LDA predicts that monoclinic Y3Sc3FeSbP in Pm, #6 has a formation energy of -0.72 eV atom⁻¹.

PBE0@PBE predicts that an atomically thin sheet of triclinic P2S3 in P-1, #2 (2 monolayers) has an IP of 6.44 eV.